DFT results

[PET-MAD-S 1.6 (machine-learned potential)] ordered In0.5Ga0.5P0.75As0.25 in R3m, Pb incorporated on the In sublattice (next to 4 P), sublattice concentration 1/8: substitution energy E_sub = 1.48 eV